{"formula": "Mn4Fe2Pt2PdNi", "sg": "#107", "xc": "PET-OMat-S (machine-learned potential)", "B0 [GPa]": 129}
{"formula": "GaAl2P2As", "sg": "#119", "xc": "GGA-PBEsol", "B0 [GPa]": 81}
{"formula": "Ge2Si7C", "sg": "#44", "xc": "GGA-PBEsol", "B0 [GPa]": 99}
{"formula": "TaNbP2", "sg": "C2", "xc": "GGA-PBEsol", "B0 [GPa]": 211}
{"formula": "Ru2BiO6", "sg": "#162", "xc": "GGA-PBEsol", "B0 [GPa]": 139}
{"formula": "ZrCrAlC", "sg": "#187", "xc": "GGA-PBEsol", "B0 [GPa]": 124}
{"formula": "CoAg3Al4", "sg": "#21", "xc": "EAM (force field)", "remark": "doubtful: it relaxed to a cell whose proportions differ from the given one's by over 8%", "B0 [GPa]": 123}
{"formula": "Ga5NPAs3", "sg": "#8", "xc": "PET-OMat-S+D3(BJ) (machine-learned potential)", "B0 [GPa]": 80}
{"formula": "CaMg2ZnN", "sg": "#123", "xc": "PET-MAD-S 1.6 (machine-learned potential)", "B0 [GPa]": 66}
{"formula": "W3Mo3Al2", "sg": "#155", "xc": "GGA-PBEsol", "B0 [GPa]": 254}
{"formula": "LaY5As3P3", "sg": "#8", "xc": "PET-MAD-S 1.6 (machine-learned potential)", "B0 [GPa]": 76}
{"formula": "La3Au2", "sg": "Fmmm", "xc": "r²SCAN", "B0 [GPa]": 39}